Computed values

* amorphous InGaZnO4 of low density (4.75 g/cm³), Zn atom (neighbours O at 2.01, 2.04, 2.10 and 2.10 Å; H at 1.84 and 2.00 Å; nearest metal In at 2.97 Å; 1.84 Å from the defect) at an O vacancy holding two H (charge 0; as two H on metals; the missing O was bonded to 2 In, 1 Ga and 1 Zn; nearest metals Zn at 2.0 Å, Ga at 2.4 Å, In at 2.5 Å, In at 2.5 Å and Ga at 3.3 Å): HSE06 ΔSCF on r2SCAN geometries (remark: not checked against measurements; a learned potential made the glass) Zn 2p binding energy relative to the average for zinc in the defect-free film -0.20 eV
* a-In–Ga–Zn–O with cation ratio In:Ga:Zn = 2:1:3, Zn atom (neighbours O at 1.90, 1.98 and 1.98 Å; H at 1.76 Å; nearest metal Zn at 2.99 Å; 1.76 Å from the defect) at an O vacancy holding one H (charge -1; as H on metal; the missing O was bonded to 2 In and 2 Zn; nearest metals Zn at 1.9 Å, In at 1.9 Å, Zn at 2.3 Å, In at 2.6 Å and Zn at 3.7 Å): HSE06 ΔSCF on r2SCAN geometries (remark: not checked against measurements; a learned potential made the glass; it may ionize in a larger cell; metals trap two of the electrons, and in HSE06 such forms are almost never as stable as charge +1; without the cell's charged background, about 0.2 eV higher per unit of positive charge) Zn 2p binding energy relative to the average for zinc in the defect-free film 0.49 eV
* a-In–Ga–Zn–O with cation ratio In:Ga:Zn = 1:3:2, Zn atom (neighbours O at 1.92, 1.96 and 1.98 Å; H at 1.76 Å; nearest metal Ga at 2.96 Å; 1.76 Å from the defect) at interstitial H (charge -1; as H on metal; nearest metals Zn at 1.8 Å, In at 1.8 Å, Ga at 2.6 Å, Zn at 2.9 Å and Zn at 3.0 Å): LAK ΔSCF on r2SCAN geometries (remark: not checked against measurements; a learned potential made the glass; usually not the lowest form at this charge; without the cell's charged background, about 0.2 eV higher per unit of positive charge) Zn 2p binding energy relative to the average for zinc in the defect-free film -0.27 eV
* a-HfO₂/a-In₃GaZn₂O₈ stack, Zn atom (bonded to 3 O at 1.98 to 2.13 Å and 1 Ga at 2.48 Å; 3.0 Å from the defect's centre; 1.3 Å into the amorphous In3GaZn2O8 from the interface) at an O vacancy with added H (charge +1; 0.4 Å into the amorphous HfO2 from the interface) in a stack: HSE06 ΔSCF (remark: atoms' shifts narrowly missed their lab check; one small model of the interface; atoms move off their sites; the passivant doesn't stay bonded at the defect) XPS binding-energy shift of Zn 2p from the same atom's defect-free value 0.41 eV
* amorphous In-Zn-O with In:Zn = 1:2, Zn atom (with a share of the trapped electrons; neighbours O at 1.86, 1.87 and 1.95 Å; nearest metal Zn at 3.09 Å; 2.55 Å from the defect) at an O vacancy (charge 0; the missing O was bonded to 1 In and 3 Zn; nearest metals In at 1.3 Å, Zn at 1.7 Å, Zn at 2.4 Å, Zn at 2.6 Å and Zn at 3.5 Å): HSE06 ΔSCF on r2SCAN geometries (remark: not checked against measurements; a learned potential made the glass) Zn 2p binding energy relative to the average for zinc in the defect-free film 0.25 eV
* a-Al₂O₃/a-InGaZn₄O₇ stack, Zn atom (bonded to 3 O at 1.84 to 1.95 Å; 1.8 Å from the defect's centre; 1.6 Å into the amorphous InGaZn4O7 from the interface) at an O vacancy with added 2 H (charge +4; 0.1 Å into the amorphous InGaZn4O7 from the interface) in a stack: HSE06 ΔSCF (remark: atoms' shifts narrowly missed their lab check; one small model of the interface; includes a wider rearrangement of the stack; the passivant doesn't stay bonded at the defect) Zn 2p XPS peak shift toward higher binding energy from the average position inside the amorphous InGaZn₄O₇ before the defect is introduced 2.24 eV
* amorphous In-Ga-Zn oxide (In:Ga:Zn = 4:2:3), Zn atom (neighbours O at 2.00, 2.02, 2.03 and 2.47 Å; H at 1.66 Å; nearest metal Zn at 3.00 Å; 1.66 Å from the defect) at interstitial H (charge -1; as H on metal; nearest metals Zn at 1.7 Å, In at 2.0 Å, Zn at 2.4 Å, Ga at 3.2 Å and In at 3.2 Å): LAK ΔSCF on r2SCAN geometries (remark: not checked against measurements; a learned potential made the glass; usually not the lowest form at this charge; without the cell's charged background, about 0.2 eV higher per unit of positive charge) Zn 2p binding energy relative to the average for zinc in the defect-free film -0.19 eV
* a-In–Ga–Zn–O with cation ratio In:Ga:Zn = 1:1:2, Zn atom (neighbours O at 1.93, 2.02, 2.02 and 2.03 Å; nearest metal Zn at 2.93 Å; 3.92 Å from the defect) at interstitial H (charge +1; as a hydroxyl; nearest metals Zn at 2.3 Å, In at 2.5 Å, Zn at 2.6 Å, In at 2.7 Å and Zn at 3.2 Å): LAK ΔSCF on r2SCAN geometries (remark: not checked against measurements; a learned potential made the glass; without the cell's charged background, about 0.2 eV higher per unit of positive charge) Zn 2p binding energy relative to the average for zinc in the defect-free film -0.11 eV